{"formula": "ZnAl3", "sg": "C2/m", "case": "Cd substituting for Zn, 1 in 9", "xc": "DFT-HSE06", "substitutional energy [eV]": 0.34}
{"formula": "BaLaO", "sg": "#129", "case": "substitutional gadolinium on the lanthanum site (Gd(La)), 1/8 substitution", "xc": "DFT-HSE06", "remark": "doubtful: the cell isn't fully relaxed", "substitutional energy [eV]": -0.14}
{"formula": "Ge2SiSn", "sg": "#115", "case": "substitutional phosphorus on the germanium site (P(Ge)) (next to 4 Si), 1/16 substitution", "xc": "DFT-PBEsol", "remark": "doubtful", "substitutional energy [eV]": 0.16}
{"formula": "ScV3Ru4", "sg": "P4/mmm", "case": "Mn substituting for V (site 2 of 3), 1 in 12", "xc": "DFT-r2SCAN", "remark": "doubtful: the cells may be in different spin or electronic states, so their differences needn't come from the stated change", "substitutional energy [eV]": -0.83}
{"formula": "Ti12ZnGa3", "sg": "P4/mmm", "case": "In substituting for Ga (site 2 of 2), 1 in 6", "xc": "DFT-PBEsol", "substitutional energy [eV]": 0.88}
{"formula": "KNaPdSe2", "sg": "#36", "case": "substitutional iron on the palladium site (Fe(Pd)), 1/6 substitution", "xc": "r²SCAN+rVV10", "substitutional energy [eV]": 0.59}
{"formula": "CdTe3Zn2", "sg": "#9", "case": "substitutional mercury on the cadmium site (Hg(Cd)), 1/6 substitution", "xc": "DFT-r2SCAN", "substitutional energy [eV]": 0.74}
{"formula": "CuRh4Sb3Sr2", "sg": "#21", "case": "substitutional gold on the rhodium site (Au(Rh)) (site 1 of 3), 1/12 substitution", "xc": "DFT-r2SCAN", "remark": "doubtful: it relaxed to a cell whose proportions differ from the given one's by over 8%", "substitutional energy [eV]": 0.90}